When calcium monosulfide (CaS) (P63/mmc, No. 194) (under uniaxial strain of -0.5% in the [11-20] direction) is calculated with DFT (r2SCAN), the c is 6.911 angstrom, the mass density is 2.556 g/cm^3, the average nearest-neighbor distance is 2.863 angstrom, the d_min(S–first shell) is 2.863 angstrom, the maximum first-shell S–neighbour separation r_max is 2.868 angstrom and the mean ε_trans is 0.111 %. Measurements on unstrained CaS (Fm-3m) find a density of 2.61 g/cm³.

We ran r2SCAN+D3(BJ) on AlSe (C2/m) (remark: doubtful) and found that its c is 5.729 angstrom.

When Ga2SiSe (I-42d, No. 122) (-0.5% equibiaxial strain in (100)) is calculated with DFT (r2SCAN), the c is 11.43 angstrom, the mass density is 4.444 g/cm^3, the average nearest-neighbor distance is 2.423 angstrom, the d_min(Si–first shell) is 2.380 angstrom, the maximum first-shell Si–neighbour separation r_max is 2.381 angstrom and the lattice strain perpendicular to the (100) planes is 0.476 %.

We ran DFT (r2SCAN) on Sr2O5I (C2) (remark: doubtful: two programs disagree under PBEsol) and found that its c is 6.752 angstrom and its average nearest-neighbor distance is 2.041 angstrom.